| Crystal | Space group | Method | Excess enthalpy over a mechanical mixture of Cm MoSSe and Cm WSSe [meV per atom] |
|---|---|---|---|
| MoWS2Se2 | Cm, No. 8 | HSE06+D3(BJ) | -2.712 |